Calculated properties

r2SCAN+rVV10 predicts that the reaction HF(g) → F(surface) + 1/2 H2(g) on initially bare Si(111), with adatoms and rest atoms (2×2), after adsorbing 10.4 F per nm² (1.53 nm² cell) (remark: this method missed its lab check on metals; a rebuilt layer, which a real surface needn't reach) has a mean reaction energy (from zero up to this coverage) of -1.89 eV. HSE06 on r2SCAN geometries gives interstitial B at the C core of the 90° Shockley partial in SiC (F-43m) (Burgers vector 1/6⟨112⟩, line along ⟨110⟩, glide plane (111), core structure: glide set, with the double-period reconstruction, one defect per 12.3 Å of line) (remark: the same calculation in r2SCAN missed its lab check in Si) a binding energy to the dislocation (positive if they attract, Fermi level 0.55 eV above the valence band) of 3.08 eV and a binding energy to the dislocation (positive if they attract, Fermi level 2.23 eV above the valence band) of 6.11 eV. r2SCAN gives a free-standing 1.19 nm thick (111) film of Au (Fm-3m) (5 atomic layers thick, top surface covered by an ordered fluorine overlayer at 6.8 atoms nm⁻²) a height of F above the film's highest atom of 1.56 Å and a shortest distance from adsorbed F to Au of 2.21 Å. PBEsol ΔSCF on r2SCAN geometries gives a complex of nitrogen replacing oxygen and hafnium replacing yttrium in cubic Y2O3 (charge 0, on the Y site with 6 O at 2.25 to 2.33 Å, atom: N with 1 Hf at 2.03 Å and 3 Y at 2.27 to 2.35 Å, part of the defect) (remark: such values missed their lab check) a core-level N 1s binding-energy shift (relative to N on O's site at charge -1) of 0.70 eV.